indium gallium oxide (amorphous, 1 In per 2 Ga), O atom (neighbours Ga at 1.85 Å (which has 4 O), Ga at 1.88 Å (4 O), In at 2.09 Å (5 O); 2.36 Å from the defect) at interstitial H (charge 0; as H on metal; nearest metals Ga at 2.0 Å, Ga at 2.7 Å, Ga at 2.8 Å, Ga at 3.0 Å and Ga at 3.1 Å) by LAK on r²SCAN geometries (remark: a learned potential made the glass; this form is never the stable one in HSE06) => integrated s spin density within the atom's PAW sphere 0.005 electrons, p spin population ρp inside the atom's PAW sphere 0.042 electrons
H3PO4-assisted Si(NHSiH3)3-NH2 + H2O reaction (aqueous Si–N cleavage, silicon nitride cluster model), associative pathway, 3 additional explicit waters, etchant concentration 1 mol/L by LC-ωPBE-D3(BJ)/SMD//B3LYP-D4 (remark: this method missed its lab check) => Gibbs energy ΔG at 25 °C of the third intermediate (an adduct) referenced to infinitely separated reactants -12.7 kJ/mol, Gibbs free energy of the fourth transition state (2 H transfers) relative to the separated reactants at 25 °C -7.7 kJ/mol, G_rel of the 4th intermediate (adduct, 25 °C, separated reactants as reference) -10.6 kJ/mol, Gibbs free energy of the fifth transition state (Si–O bond cleavage) relative to the separated reactants at 25 °C 21.1 kJ/mol, Gibbs free energy of the fifth intermediate (adduct) relative to the separated reactants at 25 °C -22.9 kJ/mol, free energy of the sixth transition state (Si-N bond breaking) relative to the isolated reactants at 25 °C -2.2 kJ/mol
a vacancy of Pd in free-standing monolayer PdSe2 (pentagonal) by DFT-HSE06 => stable charge state at midgap Fermi level 0.00 e, highest stable charge state 0.00 e, lowest thermodynamically stable charge state -1 e
atomic C adsorbed on Ru(10-15) precovered with 14.8 O per nm², 1.35 nm² cell by RPBE//rev-vdW-DF2 (remark: the same calculation in rev-vdW-DF2 missed its lab check on clean surfaces; the surface itself rearranges; the layer rearranges into a higher form than its reference, and a lower one may exist; the search may have missed a lower arrangement of the layer) => formation energy (reference species: CH4(g), H2(g)) 2.69 eV, ΔE_ads relative to the clean surface (positive = weaker adsorption) 1.28 eV
bare TiN(100) surface relative to an amorphous Si3N4 surface with NH2 and NH densities of 4.3 and 4.3 nm⁻², initial uptake of RuO4 after the inhibitor N,N-dimethylaniline (100 Pa; a layer with a one-molecule gap in each cell wherever it stays), under 10 Pa of precursor by transition-state theory on r²SCAN+rVV10 (no better than guessing on published processes) (remark: this method missed its lab check on sticking probabilities; first steps on ideal surfaces, not a film's selectivity; one patch of a glass that a learned potential made; the limits are for a further step that takes 1 s or no time; the slab has a lower form; this approach missed its lab check on selectivity) => lower limit of the base-10 logarithm of the rate of uptake on TiN(100) relative to that on Si3N4 at 150 °C 7.5, lower limit of the base-10 logarithm of the rate of uptake on TiN(100) relative to that on Si3N4 at 250 °C 6.9, lower limit of the base-10 logarithm of the rate of uptake on TiN(100) relative to that on Si3N4 at 350 °C 6.4, upper limit of the common logarithm of the ratio of the uptake rate on the (100) surface of TiN to that on Si3N4 at 150 °C 10.4, upper limit of the common logarithm of the ratio of the uptake rate on the (100) surface of TiN to that on Si3N4 at 250 °C 9.2, upper limit of the common logarithm of the ratio of the uptake rate on the (100) surface of TiN to that on Si3N4 at 350 °C 8.4
c-diindium trioxide, Ge_In–F_i pair, charge +1, spin 1/2, on the In site with 6 O at a mean 2.18 Å, about C1 symmetry, nucleus: In with 6 O at 2.10 to 2.37 Å, 2.37 Å from the atom with the most spin by r²SCAN on HSE06 geometries (remark: a lower, rearranged state exists; the isotropic part lacks core polarization) => A_iso(¹¹⁵In) -38.2 MHz, ¹¹⁵In dipolar hyperfine coupling T (A∥ = A_iso + 2T) -1.61 MHz
AlN(0001), with three F for every four top Al atoms, etch step *AlF + *N + HF(g) + H2O(g) → *AlF-F + *N-H + H2O(g) (HF splitting its H-F bond over AlF and N, with H2O as the proton's relay), site with one N initially coordinated to four Al (1.91, 1.93, 1.94, 1.95 Å), 1.00 nm² surface cell by HSE06-D3(BJ)//r²SCAN+rVV10 (remark: not checked against measurements; a better way to the gas may need less; a higher saddle may lie on the way; a lower path may exist; other bonds change too; the polar slab has an unscreened field; the saddle covers only a later part of the step) => overall activation barrier including desorption (largest uphill energy difference from any state to a later one) 3.41 eV
clean β-Ga2O3(010) slab, Hf atom (in Cl3Hf; bonded to 3 Cl, and to 2 O of the surface) of the adsorbed product of the step HfCl4 → HfCl3* + Cl*, at a coverage of 0.73/nm² by r²SCAN ΔSCF on r²SCAN+rVV10 geometries (remark: not checked against measurements; the surface is metastable, as it has a lower form; the product may have lower forms; less sure for a transition metal in a compound) => Hf 4f7/2 CLS relative to Hf coordinated to 4 Cl in an isolated HfCl4 molecule -1.28 eV, initial-state term of ΔEB(Hf 4f7/2) relative to Hf attached to 4 Cl in HfCl4 gas -0.22 eV, final-state contribution to the Hf 4f7/2 core-level shift relative to Hf bonded to 4 Cl in gas-phase HfCl4 -1.06 eV
inward O diffusion at Rh(111), most weakly bound O adatom at a coverage of 5.3 atoms/nm² (3 per cell), the rest remaining adsorbed, from its most stable surface site to its most stable subsurface site within 2.15 Å of the surface by BEEF-vdW + harmonic transition-state theory on rescaled rev-vdW-DF2 geometries and vibrations (remark: not checked against measurements) => log10 k (k in s⁻¹) at 200 °C -9.8, log10 k (k in s⁻¹) at 300 °C -5.8, log10 k (k in s⁻¹) at 400 °C -3.1
(111) SrF2 surface, reaction Sr* + 2 F* + 2 Hacac(g) → Sr vacancy + Sr(acac)2(g) + 2 HF(g) at a top Sr atom (originally bonded to 7 F), 1.29 nm² slab cell by ωB97M-V//r²SCAN+rVV10 (remark: r2SCAN+rVV10 missed its lab check on which materials etch) => net reaction energy per atom removed 5.71 eV
a 6-atom Mo cluster on monolayer WS2, lowest form found, unreacted with the surface by HSE06+D3(BJ)//r²SCAN+rVV10 (remark: the same calculation in r2SCAN+rVV10 missed its lab check) => binding energy per atom relative to isolated adatoms (positive = bound) 2.18 eV, Eb = (E_slab + n E_atom − E_cluster/slab)/n 3.23 eV, fragmentation energy into adsorbed clusters of 4 and 2 atoms 4.32 eV
gas-phase reaction SnEt2 → SnHEt + C2H4 by ωB97M-V//PBE0-D3(BJ) (remark: not checked against measurements; the saddle lies below the separated products) => one-step enthalpic barrier at 298 K 86.1 kJ/mol, Gibbs free energy of activation at 298 K and 1 bar (one step) 89 kJ/mol, Gibbs free energy of activation at 500 K and 1 bar (one step) 89 kJ/mol, Gibbs free energy of activation at 700 K and 1 bar (one step) 89 kJ/mol
amorphous In-Ga-Zn oxide (In:Ga:Zn = 2:1:2), Zn atom (bonded to 4 O; 3.60 Å from the defect) at an O vacancy (charge 0; the missing O was bonded to 2 In and 2 Zn; nearest metals Zn at 1.6 Å, Zn at 1.7 Å, In at 1.9 Å, In at 2.6 Å and Ga at 3.4 Å) by HSE06 on r²SCAN geometries (remark: such values missed their lab check; a learned potential made the glass) => ⁶⁷Zn quadrupole coupling C_Q (eQV_zz/h) 9.9 MHz
gas-phase dissociative electron attachment e⁻ + HfF3(NMe2) → HfF3⁻ + NMe2 by B2GP-PLYP-D3(BJ)//ωB97X-D3(BJ) (remark: not checked against measurements) => 0 K thermochemical threshold energy 2.96 eV
normal Hf-O bond near the interface of a-HfO2 on a-InGa3Zn2O8, 1.7 Å into the amorphous HfO2 from interface 1, total charge 0, reaction: Hf-O + H2 → Hf-H + H-O by DFT-HSE06 (remark: one path at one site in one model; not checked against measurements) => EIS − E(site⁰) − E(H2, gas) 0.43 eV, apparent activation energy relative to the separated neutral site and gas-phase H2 1.73 eV, energy of the final state with respect to the neutral site plus free H2 1.02 eV
amorphous HfO2 with 6.7 OH per 100 Å² of surface, reaction [C6H6N]* + MoO2Cl2 → Cl* + [C6H6N]MoO2Cl at a full inhibitor layer of aniline (bound by aniline + OH* → C6H6N* + H2O; 4.2 per nm²), less one molecule per cell,, in-plane cell area 1.19 nm² by rev-vdW-DF2//r²SCAN+rVV10 (remark: not checked against measurements; in the adsorbed product the ligand only bridges to the surface; one patch of a glass that a learned potential made) => reaction energy to the adsorbed products, relative to the separated reactants -0.15 eV
bare (001) face of TiSi2 in the C54 structure (Strukturbericht notation), reaction Hf(NMe2)4 → C8H23HfN4* + H* (by C-H scission; Hf(NMe2)4 = tetrakis(dimethylamido)hafnium) at a full inhibitor layer of butanal (bound by butanal → C4H7O* + H*; 3.8 per nm²), less one molecule per cell,, 1.57 nm² supercell, gas pressure 10 Pa by transition-state theory on rev-vdW-DF2//r²SCAN+rVV10 (remark: not checked against measurements; a product has no bond to the surface, and might desorb; the inhibitors move aside, over an unknown barrier; the slab has a lower form; with estimated vibrations) => log10 kr (reverse reaction, kr in s⁻¹) at 250 °C 10.4
hydrogenated amorphous silicon carbonitride (SiCN:H) with 39% H (modelled as Si36N22C28H54), reaction Si-CH3 + CH3OH → Si-OCH3 + CH4 of one molecule with one Si-CH3 bond, at one 1.87 Å bond picked for a low transition state, with the attacked Si bonded to 2 N and 2 C, and the leaving C to 3 H and 1 Si at angles of 109°, 110° and 114° to the bond by rev-vdW-DF2 on r²SCAN+rVV10 geometries (remark: the same calculation in r2SCAN+rVV10 missed its lab check on reaction energies; the glass is a bond-switching model) => overall reaction energy from the separated molecule and glass to the reacted glass and gaseous by-product (negative if exothermic) -1.46 eV
ordinary near-interfacial Si-Si bond in atomistic model 3 of SiO2 on a Si(001) substrate, d = 1.6 Å into Si from interface 1, site coordinated by 1 O and 3 Si atoms by DFT-HSE06 (remark: one site in one model; one charge is only metastable; this method missed its lab check) => Et − Ev (+2/0), a-SiO2 2.87 eV, E_CBM(a-SiO2) − ε(+2/0) 4.61 eV, (+1/0) charge transition level above the Si VBM -1.00 eV, energy from the +1/0 defect level up to the conduction band minimum of silicon 2.13 eV, Et − Ev (+1/0), a-SiO2 2.42 eV, E_CBM(a-SiO2) − ε(+1/0) 5.05 eV
amorphous In-Ga-Zn-O (In:Ga:Zn = 5:1:6), O atom (bonded to 3 In and 1 Ga; to 2 In and 1 Ga without the defect; 3.07 Å from the defect) at an O vacancy holding one H (charge +1; as H on metal; the missing O was bonded to 1 In, 1 Ga and 1 Zn; nearest metals Zn at 1.8 Å, Ga at 2.0 Å, In at 2.7 Å, Zn at 3.3 Å and Zn at 3.4 Å) by DFT-r2SCAN (remark: not checked against measurements; a learned potential made the glass; without the cell's charged background, about 0.2 eV higher per unit of positive charge; with the core hole its sign may differ) => O 1s binding energy shift without final-state effects, relative to the O average in the defect-free film 0.04 eV, change in the atom's initial-state O 1s binding energy on introducing the defect 0.16 eV
gaseous TaHCl2, name: dichlorohydridotantalum by ωB97M-V without VV10//ωB97X-D3(BJ) => μ_tot 0.59 D
clean W(110) vs. a-Si3N4 bearing 4.3 NH2/nm² and 4.3 NH/nm², initial uptake of MoOF4 after the inhibitor bis(dimethylamino)dimethylsilane (100 Pa; a layer with a one-molecule gap in each cell wherever it stays), under 10 Pa of precursor by transition-state theory on rev-vdW-DF2//r²SCAN+rVV10 (no better than guessing on published processes) (remark: this method missed its lab check on sticking probabilities; first steps on ideal surfaces, not a film's selectivity; one patch of a glass that a learned potential made; the slab has a lower form; this approach missed its lab check on selectivity; uptake on W(110) may be too high) => decadic logarithm of the uptake rate ratio r(W(110))/r(Si3N4) at 250 °C 0.0, decadic logarithm of the uptake rate ratio r(W(110))/r(Si3N4) at 400 °C 0.1, decadic logarithm of the uptake rate ratio r(W(110))/r(Si3N4) at 550 °C 0.2
initially bare β-Si3N4(10-10), after replacing 2 N by 3 O at 3.0 places per nm², 1.32 nm² cell by r²SCAN+rVV10 (remark: a rebuilt layer, which a real surface needn't reach; from a provisional projection; this coverage is unstable against its neighbours, or a lower structure was missed) => mean ICOHP per O–Si bond, added O with 2 Si neighbours -8.39 eV, average O–Si ICOBI of added O atoms coordinated to 2 Si 0.74
CH3C(CH2)NCCHN adsorbate on the Co/Si-terminated CoSi(100) facet by rev-vdW-DF2 (remark: this method missed its lab check) => formation energy taking CH4(g), NH3(g) and H2(g) as reference states 5.62 eV
dried amorphous SiO2 surface with strained, exposed Si and a free OH density of 1.4 nm⁻², C atom (in C7H5CoO2; bonded to H, 2 C and Co; one of 5 alike) of reacted CoCp(CO)2 (inserted into a surface Si-O bond), at a coverage of 0.69/nm² by HSE06 ΔSCF on r²SCAN+rVV10 geometries (remark: not checked against measurements; one small patch, and a learned potential made the glass; the surface is metastable, as it has a lower form; other products may be lower) => core-level C 1s binding-energy shift (relative to C bonded to H, 2 C and Co in gaseous CoCp(CO)2) 0.31 eV
one gallium atom on a suspended hexagonal BN single layer with a four-atom nanopore centred on a missing N site, its three neighbours also missing by RPBE on r²SCAN+rVV10 geometries (remark: the same calculation in r2SCAN+rVV10 missed its lab check) => binding energy at the most stable site, relative to the free atom (positive = bound) 4.56 eV, most favourable site energy, adatom on the perfect sheet taken as zero -4.63 eV
Mo(110) (clean surface), reaction [C5H7O2]* + Hf(NMe2)4 → NMe2* + [C5H7O2]Hf(NMe2)3* (Hf(NMe2)4 = tetrakis(dimethylamido)hafnium) at a full inhibitor layer of acetylacetone (enol) (bound by Hacac → C5H7O2* + ½ H2; 3.3 per nm²), 1.54 nm² supercell, gas pressure 10 Pa by transition-state theory on optB88-vdW//r²SCAN+rVV10 (remark: not checked against measurements; a higher saddle may lie on the way; an unconfirmed saddle; the product can fall back, so it assumes a further step that takes 1 s; with estimated vibrations) => log₁₀ of the net reaction rate per surface site (s⁻¹) at 150 °C, side reactions ignored -30.0, log₁₀ of the net reaction rate per surface site (s⁻¹) at 250 °C, side reactions ignored -26.5, log₁₀ of the net reaction rate per surface site (s⁻¹) at 350 °C, side reactions ignored -25.3
H atom in an interstitial position near the boundary between monoclinic HfO2(001) and amorphous SiO2, 3.4 Å from interface 2 in a-SiO2, bonded to 1 O for q = +1 and to 1 Si for q = -1 by TASK (remark: one site in one model; its depth differs with its charge; the same calculation in HSE06 missed its lab check) => U_eff = E(q+1) + E(q−1) − 2E(q) at q = 0 -3.03 eV
5-layer stack of MoS2 in AbA BaB AcA CaC AcA stacking, sites labeled bottom to top, uppercase for anions and lowercase for cations by rev-vdW-DF2 (remark: not checked against measurements) => mean on-site electrostatic potential of layer 2 with respect to that of layer 1 (layers labeled from the bottom) 9.0 mV, mean on-site electrostatic potential of layer 3 with respect to that of layer 2 (layers labeled from the bottom) -62.1 mV, mean on-site electrostatic potential of layer 4 with respect to that of layer 3 (layers labeled from the bottom) -1.7 mV, mean on-site electrostatic potential of layer 5 with respect to that of layer 4 (layers labeled from the bottom) -8.8 mV
α-AlF3 in R-3c, C on Al's site, in the growth that favours it most, with chemical potentials relative to the elements of 0 eV for C and -7.98 eV for Al by r²SCAN with HSE06 band edges (remark: an unsure finite-size correction; not checked against measurements) => defect formation energy ΔHD,q (q = -2, EF = EV) 20.68 eV, defect formation energy ΔHD,q (q = -3, EF = EV) 29.71 eV
gas-phase oxidative addition Pt(CH3)2(cod) + H2 → PtH2(CH3)2(cod), cod: 1,5-cyclooctadiene by PBE0-D3(BJ)//ωB97X-D3(BJ) (remark: the same calculation in ωB97M-V missed its lab check on activation energies) => activation enthalpy ΔH‡ at 298 K for the singlet pathway from isolated reactants 96.6 kJ/mol
wurtzite ZnO with Ca on 8.33% of the cation sites, stress-free, one quasi-random Zn44Ca4O48 cell, single domain by r²SCAN+rVV10 => frozen-ion piezoelectric constant e33 -0.64 C/m2, e33^int 2.15 C/m2, elastic stiffness coefficient C33, clamped-ion contribution 290 GPa